{"formula": "MoLuO₄Cl", "sg": "P-1", "case": "+1% (001) biaxial strain", "xc": "PET-OMat-S (machine-learned potential)", "atomic volume [Å^3/atom]": 17}
{"formula": "Li₃F₂Cl", "sg": "P-3m1", "xc": "HSE06 hybrid DFT", "calculated bandgap energy [eV]": 6.1}
{"formula": "In₂Hf", "sg": "P4/mmm", "xc": "PET-MAD-S 1.6 (machine-learned potential)", "G_VRH [GPa]": 32.11, "Young's modulus E in the Hill approximation [GPa]": 84.33, "stiffness matrix element C11 [GPa]": 129.7, "stiffness matrix element C12 [GPa]": 26.62, "stiffness matrix element C13 [GPa]": 50.68, "stiffness matrix element C33 [GPa]": 178.6}
{"formula": "MoNb₃CN₂", "sg": "Immm", "xc": "r2SCAN meta-GGA", "atomic volume [Å^3/atom]": 12}
{"formula": "CoCaF₆", "sg": "R-3m", "xc": "mBEEF", "magnetic moment per atom [Bohr magnetons per atom]": 0.6}
{"formula": "Zn₃PbTeSeS₂", "sg": "Pm", "xc": "GGA-PBEsol", "isotropic aggregate VP [km s⁻¹]": 3.438, "aggregate shear-wave velocity VS [km s⁻¹]": 1.565, "θD^el [K]": 180.8}
{"formula": "AgK₂CsO₂", "sg": "I4/mmm", "xc": "HSE06 hybrid DFT", "calculated bandgap energy [eV]": 2.8}
{"formula": "AlNiAgHf", "sg": "P6₃mc", "xc": "r2SCAN meta-GGA", "bulk resistivity at room temperature [uOhm cm]": 41}
{"formula": "Cd₆Te₅S", "sg": "I222", "xc": "PET-OMat-S (machine-learned potential)", "bulk modulus B [GPa]": 42}
{"formula": "Ir₅Sr", "sg": "P6/mmm", "xc": "PET-OMat-S (machine-learned potential)", "stiffness matrix element C44 [GPa]": 59.88, "Poisson's ratio (Voigt–Reuss–Hill average)": 0.346, "isotropic aggregate VP [km s⁻¹]": 4.068, "aggregate shear-wave velocity VS [km s⁻¹]": 1.976, "θD^el [K]": 251.3}
{"formula": "InScN₂", "sg": "R-3m", "xc": "DD-RSH-CAM", "calculated Eg^dir [eV]": 3.533}
{"formula": "RbKTl2Cl4", "sg": "P2/m", "xc": "r²SCAN+SOC", "remark": "doubtful", "directionally averaged hole effective mass (harmonic mean) [m_e]": 1.859}